DFT results

* ZrTiN2 [R-3m], neutral N vacancy (next to 6 Zr), 32-atom cell, from the pure elements: MACE-MPA-0 (machine-learned potential) formation energy 3.05 eV
* LiC [Immm], neutral H interstitial, under -1.2% of biaxial strain in the (001) plane, 32-atom cell, Li-rich: PET-OMat-S+D3(BJ) (machine-learned potential) formation energy 0.61 eV
* GeSi2 [Cm, no. 8], neutral missing Si atom (site 2 of 8), in the germanium-rich limit, using a cell of 36 atoms: MACE-MPA-0 (machine-learned potential) formation energy 2.58 eV
* SnGe [P21/m, no. 11], neutral missing Ge atom (next to 1 Ge and 3 Sn), in the tin-rich limit, using a cell of 24 atoms: DFT (PBE) formation energy 1.72 eV
* antifluorite potassium hexabromoosmate(IV), neutral missing Os atom, 36-atom cell, μ_i = μ_i(pure element): r²SCAN+rVV10 (remark: doubtful: it includes the strain energy of another functional's geometry) formation energy 3.36 eV
* Nb6CN2 [P-3m1, no. 164], neutral missing N atom, 36-atom cell, μ_i = μ_i(pure element): DFT (r2SCAN) (remark: doubtful: it includes the strain energy of another functional's geometry) formation energy 3.02 eV
* BiSb3S2Te4 [Cm, no. 8], neutral missing Te atom (site 4 of 4), 30-atom cell, μ_i = μ_i(pure element): r²SCAN+D4 (remark: doubtful: it includes the strain energy of another functional's geometry) formation energy 1.36 eV
* CsO2 [I4/mmm], neutral O vacancy, under -2% of biaxial strain in the (001) plane, 24-atom cell, Cs-rich: DFT (PBEsol) formation energy 0.48 eV
* InAl2As2P [P3m1], neutral In-on-P antisite, 54-atom cell, from the pure elements: DFT-LDA (remark: doubtful: it includes the strain energy of another functional's geometry) formation energy 2.70 eV
* monoclinic zirconium oxide, neutral missing Zr atom, in the zirconium-rich limit, using a cell of 24 atoms: DFT (PBE) formation energy 16.21 eV
* IrSeTe [R3], neutral Te vacancy (site 1 of 2), 24-atom cell, from the pure elements: PET-OMat-S (machine-learned potential) formation energy 1.38 eV
* Ga5InN6 [P3m1], neutral N vacancy (site 2 of 6), 48-atom cell, from the pure elements: PET-OMat-S (machine-learned potential) formation energy 0.56 eV
* SnSSe [P3m1, no. 156], neutral missing S atom (site 2 of 4), 36-atom cell, μ_i = μ_i(pure element): vdW-DF (remark: doubtful: it includes the strain energy of another functional's geometry) formation energy 1.04 eV
* BiSb3SeTe5 [Cm], neutral Te vacancy (site 2 of 5), 30-atom cell, from the pure elements: PBE+D3 (remark: doubtful: it includes the strain energy of another functional's geometry) formation energy 1.48 eV
* Pb2ZrTiO6 (PZT 50/50) [Pm, no. 6], neutral missing O atom (next to 2 Ti), 30-atom cell, μ_i = μ_i(pure element): DFT (r2SCAN) formation energy 5.01 eV
* SiC [Imm2], neutral Si vacancy, under -3% of biaxial strain in the (110) plane, 32-atom cell, C-rich: WC (remark: doubtful: it includes the strain energy of another functional's geometry) formation energy 7.56 eV